compound & symmetry & case & functional & remark & average volume per atom [Å^3/atom] \\
\hline
Mn6 N2 Pt1 Ru1 & P4/mmm, #123 & under biaxial strain of -1% in the (110) plane & PBE & doubtful & 11.6 \\
Cd3 Hg3 Se2 Te4 & P3m1, #156 & - & PBE & - & 34.4 \\